Computed values

PBEsol on r2SCAN+rVV10 geometries gives AlN (wurtzite, V_Al + O_N pair at the 180° DW, wall plane (11-20)) (armchair polarity inversion boundary, defect pair with q = -2 at (0.333, 0.667, 0) and (-0.333, 0.333, 0) in nonpolar parent coordinates, areal pair density 1/(107 Å²), migrating boundary held planar) (remark: not checked against measurements) an intrinsic domain-wall motion barrier (no defect) for the same wall area of 1.873 eV. PBEsol on r2SCAN+rVV10 geometries gives substitutional Hf on the Nb site at the 180° (11-20) domain wall of LiNbO₃ (R3c) (Y-wall, charge state -1, defect site (0.5, 0.5, 0.5) in rhombohedral coordinates of the non-polar reference structure, 82 Å² wall area per defect) (remark: not checked against measurements) an intrinsic domain-wall motion barrier (no defect) for the same wall area of 0.172 eV. PBEsol on r2SCAN+rVV10 geometries predicts that Y in place of Hf paired with a vacancy of O at the 180° domain wall on (100) in polar orthorhombic (Pca21) HfO2 (with the tetragonal pattern reversed and the polar layers in register, charge +1, defect at (0, 0, 0) and (0.25, -0.25, -0.25) of the non-polar parent's cell, 3-fold O site, one defect per 51 Å² of wall, wall moving with oxygen crossing the cation plane) (remark: not checked against measurements) has an intrinsic domain-wall motion barrier (no defect) for the same wall area of 0.103 eV. HSE06 on r2SCAN+rVV10 geometries gives Hf(Zr) substitutional point defect at the 180° domain wall with (100) wall plane in FE orthorhombic Pca2_1 Hf₀.₅Zr₀.₅O₂ (wall preserving the tetragonal pattern and polar-layer registry, alternating cation layers stacked along c, defect of charge 0 at (0.5, 0, 0.5) in the nonpolar parent cell, one per 51 Å² of wall, oxygen shifting only within its metal tetrahedron as the wall advances) (remark: not checked against measurements; depends on the cell's width) an intrinsic domain-wall motion barrier (no defect) for the same wall area of 0.297 eV. PBEsol on r2SCAN+rVV10 geometries gives Si_Al substitutional defect at the 180° DW on (21-30) in wz-AlN (IDB* with kinks every 2½ cells, wall stepping by motion of these kinks, +2% biaxial strain perpendicular to the polar axis, charge state +1, one defect per 82 Å² of wall area) (remark: not checked against measurements) an intrinsic domain-wall motion barrier (no defect) for the same wall area of 0.752 eV. LDA on r2SCAN+rVV10 geometries predicts that Bi in place of Ba at the 180° domain wall on (100) in tetragonal BaTiO3 (with a and b clamped to SrTiO3, charge +1, defect at (0, 0, 0) of the non-polar parent's cell, one defect per 65 Å² of wall, wall moving held flat) (remark: not checked against measurements; may not be converged with the cell's length) has an intrinsic domain-wall motion barrier (no defect) for the same wall area of 0.350 eV. PBEsol on r2SCAN+rVV10 geometries predicts that polar orthorhombic Pca2₁ Hf₀.₅Zr₀.₅O₂ with Al on an Hf site paired with a vacant O site at the 180° domain wall on (100) (with the tetragonal pattern reversed and the polar layers in register, cations ordered in planes that alternate along c, charge +1, defect at (0, 0, 0) and (-0.25, -0.25, -0.25) of the non-polar parent's cell, 3-fold O site, one defect per 51 Å² of wall, wall moving with oxygen crossing the cation plane) (remark: not checked against measurements) has an intrinsic domain-wall motion barrier (no defect) for the same wall area of 0.116 eV. PBEsol on r2SCAN+rVV10 geometries gives polar orthorhombic Pca2₁ Hf₀.₅Zr₀.₅O₂ with La on an Hf site paired with a vacant O site at the 180° domain wall on (010) (tetragonal pattern preserved, polar layers aligned, layered cation ordering along c, charge state +1, defect at (0, 0, 0) and (-0.25, -0.25, -0.25) in the nonpolar parent cell, 3-fold coordinated O site, one defect per 53 Å² of wall area, wall motion with O remaining inside its cation tetrahedron) (remark: not checked against measurements) an intrinsic domain-wall motion barrier (no defect) for the same wall area of 0.127 eV. LDA on r2SCAN+rVV10 geometries predicts that polar orthorhombic Pca2₁ HfO₂ with Gd on an Hf site paired with a vacant O site at the 180° domain wall on (010) (with tetragonal displacements inverted across the wall and no slip of the polar layers, giving local Pbca order, defect associate of charge +1 occupying (0, 0, 0) and (0.25, -0.25, -0.25) in reduced coordinates of the nonpolar parent, 3-fold oxygen site, 53 Å² of wall per associate, wall motion taking oxygen across the cation plane) (remark: not checked against measurements) has an intrinsic domain-wall motion barrier (no defect) for the same wall area of 0.840 eV. LDA on r2SCAN+rVV10 geometries gives a vacant Pb site at the (110)-oriented 180° domain wall in tetragonal-phase PbTiO₃ (strained to match SrTiO₃ in a and b, defect carrying charge -2 at (0, 0, 0) in units of the non-polar parent's lattice vectors, sheet density of one defect per 91 Å² of wall) (remark: not checked against measurements; may not be converged with the cell's length) an intrinsic domain-wall motion barrier (no defect) for the same wall area of 0.373 eV. r2SCAN+rVV10 gives (Sc_Al, O_N) defect pair at the 180° domain wall parallel to (10-10) in hexagonal wurtzite AlN (IDB* zigzag boundary, defect charge q = +1, at (0.333, 0.667, 0) and (0.667, 0.333, 0) in units of the non-polar parent's lattice vectors, sheet density of one defect per 93 Å², wall translated with a flat profile) (remark: not checked against measurements) an intrinsic domain-wall motion barrier (no defect) for the same wall area of 3.109 eV. LDA on r2SCAN+rVV10 geometries predicts that N(O) substitutional point defect at the 180° domain wall with (010) wall plane in FE orthorhombic Pca2_1 HfO₂ (4-coordinate O site, defect at (0.25, 0.25, 0.25) of the nonpolar prototype cell, charge state -1, one per 53 Å² of a Pbca-type wall that reverses the tetragonal pattern, keeps polar-layer registry and moves with O crossing the cation plane) (remark: not checked against measurements) has an intrinsic domain-wall motion barrier (no defect) for the same wall area of 0.840 eV. HSE06 on r2SCAN+rVV10 geometries gives Si(Zr) substitutional point defect at the 180° domain wall with (010) wall plane in FE orthorhombic Pca2_1 ZrO₂ (tetragonal motif maintained across the boundary, polar layers not offset, defect with charge 0 at (0, 0, 0) in the paraelectric parent cell, 54 Å² of boundary per defect, boundary motion via O ions shifting inside their own cation tetrahedra) (remark: not checked against measurements) an intrinsic domain-wall motion barrier (no defect) for the same wall area of 0.041 eV. PBEsol on r2SCAN+rVV10 geometries gives Al(Hf) substitutional point defect at the 180° domain wall with (100) wall plane in FE orthorhombic Pca2_1 HfO₂ (tetragonal motif maintained across the boundary, polar layers not offset, defect with charge -1 at (0, 0, 0) in the paraelectric parent cell, 51 Å² of boundary per defect, boundary motion via O ions shifting inside their own cation tetrahedra) (remark: not checked against measurements; depends on the cell's width) an intrinsic domain-wall motion barrier (no defect) for the same wall area of 0.321 eV. PBEsol on r2SCAN+rVV10 geometries gives C(O) substitutional point defect at the 180° domain wall with (010) wall plane in FE orthorhombic Pca2_1 Hf₀.₅Zr₀.₅O₂ (opposite sign of tetragonal distortion in the two domains, no polar-layer offset, local Pbca structure, cations layered along [001], defect of charge -2 at fractional coordinates (0.25, 0.75, 0.25) of the paraelectric parent, 3-coordinated oxygen site, wall area 53 Å² per defect, oxygen crosses the cation plane as the wall moves) (remark: not checked against measurements) an intrinsic domain-wall motion barrier (no defect) for the same wall area of 0.729 eV. r2SCAN+rVV10 gives N(O) substitutional point defect at the 180° domain wall with (010) wall plane in FE orthorhombic Pca2_1 Hf₀.₅Zr₀.₅O₂ (opposite sign of tetragonal distortion in the two domains, no polar-layer offset, local Pbca structure, cations layered along [001], defect of charge -1 at fractional coordinates (0.25, 0.25, 0.25) of the paraelectric parent, 4-coordinated oxygen site, wall area 53 Å² per defect, oxygen crosses the cation plane as the wall moves) (remark: not checked against measurements) an intrinsic domain-wall motion barrier (no defect) for the same wall area of 0.743 eV. PBEsol on r2SCAN+rVV10 geometries predicts that substitutional Nb on the Li site at the 180° (11-20) domain wall of LiNbO₃ (R3c) (Y-wall, charge state +4, defect site (0.25, 0.25, 0.25) in rhombohedral coordinates of the non-polar reference structure, 82 Å² wall area per defect) (remark: not checked against measurements) has an intrinsic domain-wall motion barrier (no defect) for the same wall area of 0.172 eV. LDA on r2SCAN+rVV10 geometries predicts that a vacancy of O at the 180° domain wall on (100) in tetragonal BaTiO3 (with a and b clamped to SrTiO3, charge +2, defect at (0.5, 0, 0.5) of the non-polar parent's cell, one defect per 65 Å² of wall, wall moving held flat) (remark: not checked against measurements; may not be converged with the cell's length) has an intrinsic domain-wall motion barrier (no defect) for the same wall area of 0.350 eV. r2SCAN on r2SCAN+rVV10 geometries gives Y in place of Hf at the 180° domain wall on (010) in polar orthorhombic (Pca21) Hf0.5Zr0.5O2 (with the tetragonal pattern reversed and the polar layers in register, which is locally Pbca, cations ordered in planes that alternate along c, at +1% biaxial strain across the polar axis, charge -1, defect at (0, 0, 0) of the non-polar parent's cell, one defect per 53 Å² of wall, wall moving with oxygen crossing the cation plane) (remark: not checked against measurements) an intrinsic domain-wall motion barrier (no defect) for the same wall area of 0.820 eV. PBEsol on r2SCAN+rVV10 geometries gives a vacancy of N at the 180° domain wall on (10-10) in wurtzite AlN (the zigzag inversion boundary IDB*, charge +1, one defect per 93 Å² of wall, wall moving held flat) (remark: not checked against measurements) an intrinsic domain-wall motion barrier (no defect) for the same wall area of 2.868 eV. LDA on r2SCAN+rVV10 geometries gives substitutional Zn on the Li site at the 180° (11-20) domain wall of LiNbO₃ (R3c) (Y-wall, charge state +1, defect site (0.25, 0.25, 0.25) in rhombohedral coordinates of the non-polar reference structure, 82 Å² wall area per defect) (remark: not checked against measurements) an intrinsic domain-wall motion barrier (no defect) for the same wall area of 0.141 eV. r2SCAN on r2SCAN+rVV10 geometries gives a proton bound to O at the 180° domain wall on (100) in tetragonal BaTiO3 (with a and b clamped to SrTiO3, charge +1, defect at (0.5, 0, 0.5) of the non-polar parent's cell, one defect per 65 Å² of wall, wall moving held flat) (remark: not checked against measurements) an intrinsic domain-wall motion barrier (no defect) for the same wall area of 0.312 eV. PBEsol on r2SCAN+rVV10 geometries predicts that V_O at the 180° (010) domain wall in orthorhombic Pca2_1 HfO₂ (3-coordinate O site, defect at (0.25, 0.75, 0.25) of the nonpolar prototype cell, charge state +1, one per 53 Å² of a Pbca-type wall that reverses the tetragonal pattern, keeps polar-layer registry and moves with O crossing the cation plane) (remark: not checked against measurements) has an intrinsic domain-wall motion barrier (no defect) for the same wall area of 0.806 eV. HSE06 on r2SCAN+rVV10 geometries predicts that Y in place of Al paired with O in place of N at the 180° domain wall on (10-10) in wurtzite AlN (the zigzag inversion boundary IDB*, charge +1, defect at (0.333, 0.667, 0) and (0.333, 0.667, -0.5) of the non-polar parent's cell, one defect per 93 Å² of wall, wall moving held flat) (remark: not checked against measurements) has an intrinsic domain-wall motion barrier (no defect) for the same wall area of 3.071 eV.